Computed values

* Ca<sub>2</sub>Rh<sub>3</sub>Sb(01-12) in R-3m: r²SCAN electron work function 3.66 eV
* ScV<sub>2</sub>MoC<sub>3</sub>H(10-2) in C2/m: r²SCAN electron work function 3.60 eV
* NiCd(110) in P4/mmm, no spin: r²SCAN electron work function 4.28 eV
* MgTi2N3 in Immm, (130) surface: r²SCAN electron work function 2.89 eV
* Na<sub>2</sub>BaO(114) in I4/mmm: r²SCAN electron work function 2.12 eV
* B20 MnSi(100): r²SCAN electron work function 4.38 eV
* alpha-Ir2PrSi2, (105)-oriented surface: r²SCAN electron work function 3.81 eV
* MgNi(212) in P4/mmm, no spin: r²SCAN electron work function 3.82 eV
* Ca<sub>9</sub>In<sub>3</sub>O<sub>2</sub>(10-12) in P-3m1: r²SCAN electron work function 2.90 eV
* Pd2Zn in I4/mmm, (001) surface: LDA electron work function 5.30 eV
* MgPdSn(110) in F-43m: r²SCAN electron work function 4.17 eV
* SrAgAl<sub>4</sub>Si<sub>2</sub>(0001) in R-3m: r²SCAN electron work function 2.09 eV
* L12 Pd3Sn in Pm-3m, (221) surface: r²SCAN electron work function 4.55 eV
* Ti<sub>2</sub>WRe<sub>5</sub>(12-38) in R-3m: r²SCAN electron work function 4.25 eV
* antifluorite Ir<sub>2</sub>P(210): r²SCAN electron work function 5.31 eV
* MoB2 in R-3m, (10-17) surface: GGA-PBEsol electron work function 4.85 eV
* CuIn8O8 in Fm-3m, (111) surface: r²SCAN electron work function 3.86 eV
* V<sub>6</sub>IrSi(001) in P-4m2: r²SCAN electron work function 3.95 eV
* ScGa<sub>2</sub>(001) in Cmcm: r2SCAN+rVV10 electron work function 4.23 eV
* Ho2Al in Pnma, (103) surface: r²SCAN electron work function 3.23 eV
* La<sub>2</sub>Pd<sub>3</sub>Si<sub>5</sub>(011) in Ibam: r²SCAN electron work function 3.95 eV
* CoNi<sub>2</sub>Si<sub>6</sub>(10-11) in P-3m1, no spin: r²SCAN electron work function 4.96 eV
* Pd9Zn10 in Immm, (110) surface: r²SCAN electron work function 4.72 eV
* Zr<sub>2</sub>Nb(0001) in P-3m1: r²SCAN electron work function 3.06 eV